Computed values

## rhombohedral Pb3ZnS2Te2 (R3m)
N12 results
remark: doubtful
harmonic average of the effective mass of holes over crystal directions: 0.344 m_0

## tetragonal K2CdGeTe4 (I-4)
r2SCAN+SOC results
harmonic average of the effective mass of holes over crystal directions: 0.646 m_0

## tetragonal Na2KPS4 (I-42m)
r2SCAN results
harmonic average of the effective mass of holes over crystal directions: 1.499 m_0

## tetragonal CdAt2 (I-42d)
rev-vdW-DF2 results
harmonic average of the effective mass of holes over crystal directions: 0.443 m_0
shear modulus (VRH average): 5.36 GPa
Young's modulus (Voigt–Reuss–Hill average): 13.82 GPa
elastic stiffness coefficient c11: 14.98 GPa
elastic stiffness coefficient c12: 7.49 GPa
elastic stiffness coefficient c13: 9.73 GPa